| Compound | Symmetry | Case | Theory | min. optical phonon freq. at Γ (imag. as negative) [1/cm] |
|---|---|---|---|---|
| BaCaO2 | P4/nmm | - | PET-OMat-S (machine-learned potential) | -52.59 |
| PbGeO4 | Cmmm | - | SevenNet-0 (machine-learned potential) | 108.4 |
| CsPbInCl6 | P312 | - | MACE-MPA-0 (machine-learned potential) | 28.24 |
| RaMgBiH | P3m1, no. 156 | - | GGA-PBEsol | 67.40 |
| BaTi₂GaO₆ | Cm, no. 8 | - | SevenNet-l3i5 (machine-learned potential) | 93.91 |
| Rb₂Ga₂PbSn | P4mm, no. 99 | - | MACE-MPA-0 (machine-learned potential) | 37.31 |
| CrRePt6 | P4/mmm | - | PET-OMat-S (machine-learned potential) | 78.74 |
| InTaNi2 | P4/mmm | - | GGA-PBEsol | 91.91 |
| V₃Fe₄ | I4/mmm, no. 139 | - | MACE-MPA-0 (machine-learned potential) | 102.9 |
| Pb5SO8 | P21/c | -1% biaxial strain in the (001) plane | GGA-PBEsol | 24.96 |
| TiNi₆Pb | P4/mmm, no. 123 | - | HSE | 96.79 |
| Ag₃TiF₇ | R3m, no. 160 | - | PET-MAD-S 1.6 (machine-learned potential) | 64.21 |
| MoZn12 | Im-3 | - | GGA-PBEsol | 39.71 |
| Mg₃BN₃ | P4/mmm, no. 123 | - | PET-OMat-S (machine-learned potential) | 147.2 |
| Pb2ZnSnS4 | Pmm2 | - | SevenNet-0 (machine-learned potential) | -136.9 |
| ZrTaSi | P-62m | - | SevenNet-l3i5 (machine-learned potential) | 85.34 |